Computed values

CsRb2KS2 (P-4m2) by HSE06 -> calculated smallest direct gap 2.926 eV
K2NiF4-type ZnRb2F4 by AM05 -> calculated smallest direct gap 5.578 eV
ordered BeSiP0.5Sb1.5 (C2, No. 5), with the lattice vectors of Be2Si2PAs3 by WC -> calculated smallest direct gap 0.284 eV
Zn3Be2SSe4 (R3m, No. 160) by HSE06 -> calculated smallest direct gap 3.070 eV
K2AgSb (Cmcm) by r²SCAN -> calculated smallest direct gap 1.640 eV
ordered In0.5Al0.5As0.5Sb0.5 (R3m, No. 160) by HSE06 -> calculated smallest direct gap 0.341 eV
TeS2 (C2, No. 5), 4 GPa by r2SCAN+rVV10 -> calculated smallest direct gap 1.085 eV
Ga4CO4 (I-4), +1.5% uniaxial strain along [110] by LDA -> calculated smallest direct gap 2.119 eV